Calculated properties

HSE06 on r²SCAN geometries run on cubic BN (F-43m) with Be on 6.25% of the B sites (5.3×10²¹ cm⁻³), periodic array of neutral dopants, at the undoped r2SCAN lattice, no spin-orbit coupling (remark: not checked against measurements) finished: number of free holes per dopant atom = 1, theoretical intrinsic band gap of the host material = 5.787 eV